Simulation summary

## BaAgSF [P4/nmm], Ba on Ag's site
DFT-HSE06 results
remark: further charges may be stable
transition level above valence band (+1/0): 2.50 eV
transition level below conduction band (+1/0): 0.02 eV

## spinel zinc gallium oxide [Fd-3m], Si dopant on a Ga site
DFT-HSE06 results
transition level above valence band (+1/0): 4.37 eV
transition level below conduction band (+1/0): 0.03 eV

## rhombohedral ZnAlAsS [R3m], Li dopant on a Zn site
r2SCAN with HSE06 band edges results
remark: further charges may be stable
zero phonon line (electron capture at charge 0): 1.92 eV
relaxation energy (electron capture at charge 0): 0.62 eV
mean phonon energy (electron capture at charge 0): 34 meV
lower bound on the Huang Rhys factor (electron capture at charge 0): 18.4
classical barrier to nonradiative capture (electron capture at charge 0): 0.68 eV
emission peak if radiative (electron capture at charge 0): 1.30 eV

## α-As2Te3 [C2/m], Zr on As's site, site 4i at 0.29 0 0.86
r2SCAN+rVV10 with HSE06 band edges results
remark: further charges may be stable
transition level above valence band (+1/-1): 0.73 eV
transition level below conduction band (+1/-1): 0.03 eV

## orthorhombic Ba2Ga6O11 [Pnnm], interstitial O, in the growth regime where the defect forms most readily
r2SCAN with HSE06 band edges results
remark: further charges may be stable
formation energy with Fermi level in mid gap: 2.04 eV

## tetragonal LiBeP [P4/nmm], interstitial Li
DD-RSH-CAM results
transition level above valence band (+1/0): 1.90 eV
transition level below conduction band (+1/0): 0.02 eV

## orthorhombic NbCoAs [Pnma], (100) face, Nb-terminated, with Co beneath
DFT-r2SCAN results
outer atoms move out from slab middle (Nb): -0.58 Å

## tetragonal NaZnP [P4/nmm], antisite Na on the Zn sublattice, in the growth regime where the defect forms most readily
r2SCAN with HSE06 band edges results
formation energy with Fermi level in mid gap: 0.18 eV

## monoclinic Ge(TeO3)2 [P21/c], H interstitial defect
DFT-HSE06 results
transition level above valence band (+1/0): 3.69 eV
transition level below conduction band (+1/0): 1.69 eV
transition level above valence band (0/-1): 4.01 eV
transition level below conduction band (0/-1): 1.37 eV

## Nd2HgO4 [C2/m], (311) surface, ending in 0.5 O (out of NdO) over half a plane of Hg, O, NdO0.5 (out of NdO) and NdO, from the bulk band edges
DFT-r2SCAN results
remark: 4f levels left out
electron affinity: 3.00 eV

## monoclinic SnS2O6F2 [P21/c], (010) face, terminated by 2 O, with S, OF and OF beneath, from the bulk band edges
r2SCAN+rVV10 results
electron affinity: 3.65 eV

## hexagonal SrAg5 [P6/mmm], (10-11) face, terminated by a half-occupied layer of Ag, with Ag and SrAg2 beneath
DFT-r2SCAN results
outer atoms move out from slab middle (Ag): -0.19 Å

## double perovskite NiMnSc2O6, (111) face, terminated by 3 O, with 2 O beneath
r2SCAN+U results
surface energy: 1.49 J/m²

## monoclinic BiGaTe [Cm], F dopant on a Te site, 2a position (0.25, 0, 0.68), optimal growth conditions for forming this defect
r2SCAN+rVV10 with HSE06 band edges results
formation energy with Fermi level in mid gap: 1.52 eV

## La3Pd4Zn4 [Immm], (001) surface, ending in Pd over 2 Zn
DFT-r2SCAN results
tensile surface stress averaged over directions: -0.1 N/m

## Cu2HgSiTeS3 [Cm], F on S's site, site 4b at 0.35 0.28 0.21, in the growth that favours it most
r2SCAN with HSE06 band edges results
remark: further charges may be stable
formation energy with Fermi level at valence band top (charge +1): 0.08 eV
formation energy with Fermi level at valence band top (charge 0): 1.15 eV
formation energy with Fermi level at valence band top (charge -1): 2.05 eV